compound; system; functional; remark; ionisation energy from the bulk band edge (mean of both faces) [eV]
unsupported (100) nanosheet comprising 6 cationic layers of m-ZrO₂ (P21/c); HF uptake: 1 per 28 Å² per face; one-shot HSE06 on r²SCAN+rVV10 orbitals and geometries; "this method missed its lab check; sensitive to the arrangement of H; the k-mesh can miss a band edge"; 8.96